DFT-PBEsol predicts that CoFe in Pm-3m has an a-axis lattice constant of 2.797 angstrom. Experiment gives it a = 2.85 Å (B2, 298 K).
DFT (r2SCAN) gives RhCo$_2$Ag in P3m1 an a-axis lattice constant of 2.669 angstrom and a lattice constant c of 8.630 angstrom.
DFT (r2SCAN) predicts that the Ba$_\text{La}$ defect in La$_2$Pt$_4$Ga$_3$Al in P-4m2 (1 in 8) has an a-axis lattice constant of 4.339 angstrom, a lattice constant c of 10.44 angstrom, an average of the 16 shortest interatomic distances from the doping site of 3.388 angstrom and a per-atom volume change ΔV/V$_0$ of 0.864 %.
DFT (r2SCAN) gives the Cl$_\text{O}$ defect (site 2 of 2) in Mg$_2$WMoO$_6$ in R3 (1 in 24) an a-axis lattice constant of 5.240 angstrom, a lattice constant c of 14.06 angstrom, an average of the 4 shortest interatomic distances from the doping site of 2.457 angstrom and a per-atom volume change ΔV/V$_0$ of 1.861 %.
DFT (r2SCAN) gives the Y$_\text{Hf}$ defect in Hf$_2$V$_3$Rh in R-3m (1 in 8) an a-axis lattice constant of 5.155 angstrom, a lattice constant c of 12.79 angstrom, an average of the 16 shortest interatomic distances from the doping site of 3.101 angstrom and a per-atom volume change ΔV/V$_0$ of 1.484 %.
DFT (r2SCAN) predicts that TaAu$_4$ in I4/m has an a-axis lattice constant of 6.399 angstrom, a lattice constant c of 4.226 angstrom, a crystal density of 18.60 g/cm3, a mean nearest-neighbor separation of 2.836 angstrom and an average distance from Ta to its 12 nearest neighbors of 2.889 angstrom.
DFT-PBEsol predicts that the Al$_\text{Ni}$ defect (next to 4 Ni, 4 Pd and 4 Pt) in FePtPd$_3$Ni$_3$ in P-4m2 (1 in 12) has an a-axis lattice constant of 3.700 angstrom, a lattice constant c of 7.552 angstrom, an average of the 12 shortest interatomic distances from the doping site of 2.651 angstrom and a per-atom volume change ΔV/V$_0$ of 0.591 %.
DFT (r2SCAN) gives the Hg$_\text{Ga}$ defect in Zr$_2$Pt$_2$GaBi in I-42d (1 in 4) an a-axis lattice constant of 6.376 angstrom, a lattice constant c of 12.75 angstrom, an average of the 4 shortest interatomic distances from the doping site of 2.826 angstrom and a per-atom volume change ΔV/V$_0$ of 1.189 %.
DFT (r2SCAN) gives the Mo$_\text{Cr}$ defect in Cr$_2$Mn$_3$Al in P4/mmm (1 in 8) an a-axis lattice constant of 2.829 angstrom, a lattice constant c of 8.567 angstrom and a per-atom volume change ΔV/V$_0$ of 1.897 %.
DFT-PBEsol gives the Ru$_\text{Co}$ defect in MnCoGe in P6$_3$/mmc (1 in 12) an a-axis lattice constant of 4.044 angstrom, a lattice constant c of 5.028 angstrom, an average of the 11 shortest interatomic distances from the doping site of 2.581 angstrom and a per-atom volume change ΔV/V$_0$ of 1.265 %.
DFT (r2SCAN) predicts that the Br$_\text{Te}$ defect in La$_4$SbAs$_2$Te in P2/m (1 in 4) has an a-axis lattice constant of 7.731 angstrom, a b-axis lattice constant of 4.466 angstrom, a lattice constant c of 7.828 angstrom, an average of the 6 shortest interatomic distances from the doping site of 3.302 angstrom and a per-atom volume change ΔV/V$_0$ of -0.733 %.
DFT (r2SCAN) predicts that Y substituting for Zr in MgZrNb2O8 in P2 (1 in 4) has an a-axis lattice constant of 4.850 angstrom, a b-axis lattice constant of 5.711 angstrom, a lattice constant c of 5.105 angstrom, an average of the 6 shortest interatomic distances from the doping site of 2.235 angstrom and a per-atom volume change ΔV/V$_0$ of 1.314 %.
DFT (r2SCAN) gives MnNi3Zn2 in P4/mmm an a-axis lattice constant of 2.893 angstrom and a lattice constant c of 8.520 angstrom.
DFT (r2SCAN) predicts that the Ir$_\text{Mg}$ defect in geikielite (MgTiO$_3$) (1 in 8) has an a-axis lattice constant of 5.064 angstrom, a lattice constant c of 13.90 angstrom, an average of the 6 shortest interatomic distances from the doping site of 2.084 angstrom and a per-atom volume change ΔV/V$_0$ of 0.644 %.
DFT-PBEsol predicts that Ti$_2$WCo$_3$Ge$_3$ in Amm2 has an a-axis lattice constant of 3.668 angstrom, a b-axis lattice constant of 10.46 angstrom, a lattice constant c of 6.182 angstrom, a crystal density of 9.437 g/cm3, a mean nearest-neighbor separation of 2.419 angstrom and an average distance from Ge to its 9 nearest neighbors of 2.487 angstrom.
DFT (r2SCAN) predicts that Pd substituting for Si in HfNi2Si2 in I4/mmm (10% Pd) has an a-axis lattice constant of 3.729 angstrom, a lattice constant c of 9.749 angstrom, an average of the 5 shortest interatomic distances from the doping site of 2.434 angstrom and a per-atom volume change ΔV/V$_0$ of 1.598 %.
rev-vdW-DF2 predicts that HfMoS$_2$Te$_2$ in Cm has an a-axis lattice constant of 6.033 angstrom, a b-axis lattice constant of 3.497 angstrom, a lattice constant c of 13.24 angstrom, a crystal density of 7.056 g/cm3, a mean nearest-neighbor separation of 2.594 angstrom and an average distance from Mo to its 6 nearest neighbors of 2.607 angstrom.
DFT (r2SCAN) gives Pb substituting for Ag (site 1 of 2) in Ag2CuAsS4 in I-4 (1 in 8) an a-axis lattice constant of 5.756 angstrom, a lattice constant c of 10.48 angstrom, an average of the 4 shortest interatomic distances from the doping site of 2.812 angstrom and a per-atom volume change ΔV/V$_0$ of 3.474 %.
DFT-PBEsol gives BaMnF$_6$ in R-3m an a-axis lattice constant of 7.318 angstrom, a lattice constant c of 7.002 angstrom, a crystal density of 4.698 g/cm3, a mean nearest-neighbor separation of 1.933 angstrom and an average distance from Ba to its 12 nearest neighbors of 2.796 angstrom. Experimentally, it has a = 7.35, c = 7.09 Å (BaGeF6 type, X-ray powder diffraction) and a density of 4.58 g/cm³ (BaGeF6 type, X-ray density).
DFT (r2SCAN) gives the Sn$_\text{Mg}$ defect (next to 4 Mg and 4 Zr) in Mg$_2$ZrRh in F-43m (1 in 16) an a-axis lattice constant of 6.617 angstrom, an average of the 8 shortest interatomic distances from the doping site of 2.899 angstrom and a per-atom volume change ΔV/V$_0$ of 0.378 %.
DFT (r2SCAN) predicts that the Sr$_\text{Pb}$ defect in PbBrI in Pnma (1 in 8) has an a-axis lattice constant of 8.841 angstrom, a b-axis lattice constant of 4.495 angstrom, a lattice constant c of 10.76 angstrom, an average of the 8 shortest interatomic distances from the doping site of 3.340 angstrom and a per-atom volume change ΔV/V$_0$ of -0.908 %.
DFT (r2SCAN) predicts that W substituting for Zr (8-fold site) in Zr5MnSb3 in P63/mcm (1 in 20) has an a-axis lattice constant of 8.637 angstrom, a lattice constant c of 5.793 angstrom, an average of the 8 shortest interatomic distances from the doping site of 2.979 angstrom and a per-atom volume change ΔV/V$_0$ of -1.512 %.
DFT (r2SCAN) predicts that Sc2In10CN11 in P1 has an a-axis lattice constant of 6.713 angstrom, a b-axis lattice constant of 6.714 angstrom and a lattice constant c of 9.415 angstrom.
DFT (r2SCAN) gives the Li$_\text{Ga}$ defect in Y$_2$CuGa in P4/mmm (1 in 8) an a-axis lattice constant of 3.499 angstrom, a lattice constant c of 7.175 angstrom, an average of the 14 shortest interatomic distances from the doping site of 3.267 angstrom and a per-atom volume change ΔV/V$_0$ of 0.472 %.